Computed values

Q: What does PET-OMat-S (machine-learned potential) give for CuIn4Y5 (space group P4/mmm) (remark: without LO-TO splitting)?
A: The top optical phonon is 146 cm-1.

Task: estimate the hybrid DFT (HSE06) result for rambergite (MnS) (at 2 GPa) (remark: not the ground state; doubtful).
Answer: theoretical band gap 1.64 eV

Task: estimate the BEEF-vdW result for Nb4CdC2As (space group P-6m2).
Answer: volume 15.3 Å³/atom

Q: What does MACE-MPA-0 (machine-learned potential) give for B2O6Sr3 (space group R-3c)?
A: The elastic constant C11 is 164.2 GPa, the elastic constant C12 is 102.2 GPa, the elastic constant C13 is 41.16 GPa, the elastic constant C33 is 76.46 GPa and the elastic constant C44 is -39.22 GPa.

Q: What does DFT (r2SCAN) give for CoGe8IrPd2 (space group C2)?
A: The shortest distance from Ir to its first shell of neighbours is 2.575 Å and the longest distance from Ir to its first shell of neighbours is 2.751 Å.

Task: estimate the PET-OMat-S (machine-learned potential) result for PdSSr (space group I41md).
Answer: energy of formation -1.22 eV/atom

Task: estimate the DFT-PBEsol result for GeO6TaY (space group P-31c).
Answer: volume 12.1 Å³/atom

Task: estimate the r²SCANh result for InN3W (space group Pmc21) (+3% biaxial strain in the (001) plane).
Answer: onset of strong absorption (10 per μm) 2.513 eV, reflectance at 589 nm 35.61 %, refractive index at 589 nm 3.958, extinction coefficient at 589 nm 0.073, refractive index at 193 nm 1.984 and extinction coefficient at 193 nm 1.867

Q: What does MS-B86bl give for CuInSb (space group I4mm) (on the lattice of AgInSb)?
A: The density of states within about 0.2 eV of the Fermi level is 0.452 states/eV per atom.

Task: estimate the HSE06+D3 result for thiourea (CH4N2S) phase VI (at 3 GPa).
Answer: mean electron mass 1.64 m_e

Task: estimate the v2-sregTM result for L21 AlCo2Mn.
Answer: density of states within about 0.2 eV of the Fermi level 0.490 states/eV per atom, mean Fermi velocity 1.699 10⁵ m/s, spin polarisation near the Fermi level 86.98 % and largest spin moment on one atom 2.594 μB

Q: What does hybrid DFT (HSE06) give for Cr2Si2Sm (space group I4/mmm)?
A: The theoretical band gap is 0.00 eV.